First-principles data

Q: What does DFT (PBEsol) give for bcc Mo bicrystal containing interstitial N at an asymmetric Σ75 boundary, (3 -4 0)∥(2 -11 10), misoriented by 52.2° (position 18 in the MLIP stability order of 147 sites (most stable = 1), coverage of 0.67 solute atoms per nm²) (remark: not checked against measurements)?
A: The ΔE$_{seg}$ (reference: solute at its most stable site in bulk Mo, negative = favourable) is -1.49 eV.